(0 0 1)-oriented BeGeSb2 surface (#122), half a layer of Sb termination above BeGe
functional: r2SCAN+rVV10
specific surface energy: 0.97 J/m^2

Sr3(BO3)As (P63/mmc), (10-11) surface, ending in half a plane of As over Sr
functional: r2SCAN
Δz of surface As (positive away from the slab center): -0.20 Å